First-principles data

Calculations on Hf substituting for Ca in intermetallic Ca2Zn3InGa4 (No. 21) (sublattice concentration 1/6) with PBEsol yield an energy of substitution of 1.6 eV.
With TM, we obtain for neutral interstitial He in intermetallic Ti3NbPt12 (No. 123) (relative to the pure elements, supercell of 32 atoms) (remark: doubtful: it includes the strain energy of another functional's geometry) a defect formation energy of 4.0 eV.
Calculations on a 2D sheet of nickel selenide NiSe (No. 164) (1-layer-thick film) with rVV10 yield a formation enthalpy of -0.1 eV/atom.
Calculations on a neutral Co antisite on the Ni site (site 3 of 3) in intermetallic CoNi7 (No. 187) (supercell size: 24 atoms) with r2SCAN yield an average displacement of first-nearest-neighbor atoms away from the defect site of -0.006 Å and a max. displacement of host atoms of 0.019 Å.
With r2SCAN, we obtain for In4Al3PAs6 (No. 160) a cell parameter a of 4.162 Å and a c-axis lattice parameter of 71.62 Å.
Calculations on Pt substituting for Si in orthorhombic MgSiN2 (No. 33) (sublattice concentration 1/8) with r2SCAN+rVV10 (remark: doubtful: it includes the strain energy of another functional's geometry) yield an energy of substitution of 8.7 eV.
Calculations on the (11-20) surface of silver gallium telluride AgGaTe2 (No. 160) (11.1 Å slab) with r2SCAN+SOC yield an EA of 4.5 eV.
Calculations on the (110) surface of ZrNbRu2 (Fm-3m) (6.7 Å film) with vdW-DF-C09 (remark: doubtful) yield a DOS within ~0.2 eV of E_F of 0.783 states/eV per atom.